We ran vdW-DF3-opt1 on the (11-20) face of kotulskite (PdTe) (8.3-Å-thick slab) and found that its surface energy γ is 0.70 J/m2.
We ran PET-OMat-S (machine-learned potential) on N5Nb2Zr3(1 0 0) (C2/m, no. 12) (9.2-Å-thick slab) and found that its surface energy γ is 2.14 J/m2.
We ran PET-OMAD-S (machine-learned potential) on AuBi2Sb(10-10) (R-3m, no. 166) (3.7-Å-thick slab) and found that its surface energy γ is 0.44 J/m2.
We ran r²SCAN+D3(BJ) on ordered Zr0.5Ti0.5B2(11-20) (P6/mmm, no. 191) (4.6-Å-thick slab) and found that its surface energy γ is 4.06 J/m2.
When NbPd4Pt(1 0 0) (Cmmm, no. 65) (3.9-Å-thick slab) is calculated with rev-vdW-DF2 (remark: doubtful: it includes the strain energy of another functional's geometry), the surface energy γ is 2.13 J/m2.
We ran r2SCAN on the (010) surface of La2AgCu (Pmn21) (22.4 Å film) and found that its surface energy γ is 0.97 J/m2.
We ran r2SCAN on AlIr2Mg2(1 0 0) (Immm, no. 71) (5.8-Å-thick slab) and found that its surface energy γ is 1.96 J/m2.
When F4Zr(0 0 1) (P2_1/c, no. 14) (7.7-Å-thick slab) is calculated with MACE-MPA-0 (machine-learned potential), the surface energy γ is 0.37 J/m2.
When NbW4(1 1 0) (C2/m, no. 12) (4.2-Å-thick slab) is calculated with PBEsol, the surface energy γ is 3.63 J/m2.
We ran PET-OMat-S (machine-learned potential) on AuPt2Sn4(0001) (R-3m, no. 166) (9.2-Å-thick slab) and found that its surface energy γ is 0.71 J/m2.
When the (110) surface of CrNi4 (I4/m) (7.8 Å film) is calculated with r2SCAN, the surface energy γ is 2.90 J/m2.
When the (110) surface of LaAuCuGa2 (P4/nmm) (4.3 Å film) is calculated with optB88-vdW (remark: doubtful: it includes the strain energy of another functional's geometry), the surface energy γ is 1.26 J/m2.
We ran r2SCAN on the (010) surface of LaZn2GaAl (Imm2) (10.5 Å film) and found that its surface energy γ is 1.29 J/m2.
When NbSnTi2(1 1 0) (Ama2, no. 40) (4.3-Å-thick slab) is calculated with r2SCAN, the surface energy γ is 1.77 J/m2.
We ran PBEsol on Ba2Cd(1 1 0) (I4/mmm, no. 139) (14.8-Å-thick slab) and found that its surface energy γ is 0.42 J/m2.
When NiPt2(0 0 1) (I4_1/amd, no. 141) (17.1-Å-thick slab) is calculated with SevenNet-l3i5 (machine-learned potential), the surface energy γ is 2.17 J/m2.
When the (001) surface of MnSe2O5 (C2/c) (10.2 Å film) is calculated with PBEsol, the surface energy γ is 0.20 J/m2.
We ran LDA on BaO6RhTa(11-20) (P312, no. 149) (5.3-Å-thick slab) (remark: doubtful: it includes the strain energy of another functional's geometry) and found that its surface energy γ is 0.95 J/m2.
When AgAuHf(1 0 0) (P4/nmm, no. 129) (8.6-Å-thick slab) is calculated with TM (remark: doubtful: it includes the strain energy of another functional's geometry), the surface energy γ is 1.99 J/m2.
We ran r2SCAN on AlMo2(10-11) (P-3m1, no. 164) (8.8-Å-thick slab) and found that its surface energy γ is 2.53 J/m2.
When CuF6Zr(0 0 1) (C2/m, no. 12) (8.3-Å-thick slab) is calculated with r2SCAN, the surface energy γ is 0.20 J/m2.
When CdPb2STe2(11-20) (P-3m1, no. 164) (10.8-Å-thick slab) is calculated with PET-MAD-S 1.6 (machine-learned potential), the surface energy γ is 0.27 J/m2.
We ran HSE06 on the (010) surface of Pt6AuCu5 (Immm) (10.9 Å film) (remark: doubtful: it includes the strain energy of another functional's geometry) and found that its surface energy γ is 1.93 J/m2.
When Al3Cr2(0 0 1) (P4_132, no. 213) (12.9-Å-thick slab) is calculated with PBEsol (remark: doubtful), the surface energy γ is 2.00 J/m2.
We ran PBEsol on the (100) surface of BeZnS2 (Pna21) (12.4 Å film) and found that its surface energy γ is 0.56 J/m2.
When Al2CoIr(1 1 0) (P4/mmm, no. 123) (6.2-Å-thick slab) is calculated with r2SCAN, the surface energy γ is 2.29 J/m2.
We ran PBEsol on HfMoPdTi(1 1 0) (P4mm, no. 99) (4.6-Å-thick slab) and found that its surface energy γ is 2.14 J/m2.
We ran HSE06 on Co2Ni3Pt2(1 0 0) (C2/m, no. 12) (12.0-Å-thick slab) (remark: doubtful: it includes the strain energy of another functional's geometry) and found that its surface energy γ is 1.75 J/m2.
When Mn3Ni(0001) (P6_3/mmc, no. 194) (7.8-Å-thick slab) is calculated with LDA (remark: doubtful: it includes the strain energy of another functional's geometry), the surface energy γ is 3.25 J/m2.
When Bi2GeZr6(10-10) (P-62m, no. 189) (19.8-Å-thick slab) is calculated with LDA (remark: doubtful: it includes the strain energy of another functional's geometry), the surface energy γ is 1.47 J/m2.
When AgAlCuTi(1 1 0) (P4mm, no. 99) (8.0-Å-thick slab) is calculated with LDA (remark: doubtful: it includes the strain energy of another functional's geometry), the surface energy γ is 1.78 J/m2.
We ran HISS+SOC on the (100) surface of SrMgPd2Ga (I-4m2) (8.4 Å film) (remark: doubtful: it includes the strain energy of another functional's geometry) and found that its surface energy γ is 0.91 J/m2.